First-principles data

crystal, system, theory, remark, nearest-neighbour distance from Ir [Å]
an extra Ir atom in amorphous Nb2O5, "charge -1, mean over cells' lowest sites", r²SCAN, this method missed its lab check; a learned potential made the glass, 2.02
single interstitial Ir atom in a-GeSe2, "for q = +2, averaged over cells with only the lowest-energy site of each counted", r²SCAN, this method missed its lab check; a learned potential made the glass; the guest binds to a flaw of the glass in some cells, 2.40